First-principles data

ScAlCO (R-3m) | r²SCAN+rVV10 | energy of formation: -1.95 eV/atom
VTiF8 (P4/mmm) | r²SCANh | energy of formation: -3.40 eV/atom
CdLi2Cl4 (P2_1/m), compare: mixture | PBEsol | volume in PBEsol: 22.00 Å³ per atom | formation energy in PBEsol: -1.533 eV per atom
Cs2BaTe2 (R-3m) | the learned potential PET-OMat, at its own relaxed structure and not DFT's | volume in a learned potential, at its own relaxed structure: 54.97 Å³ per atom | formation energy in a learned potential, at its own relaxed structures: -1.227 eV per atom | energy above rivals in a learned potential, at its own relaxed structures: 120 meV per atom
Ba2SrMoO6 (R-3) | r²SCAN | theoretical least direct gap: 2.69 eV
InTl3Te3 (P-1) | r²SCAN+rVV10 | theoretical band gap: 0.80 eV
Ti3S2Br6 (P-3m1) | r²SCAN+rVV10 (remark: the magnetic order is undecided) | net moment: 0.18 μB/atom
Mn2LiF5 (I4_1/amd) | r²SCAN+U | density: 3.08 g/cm³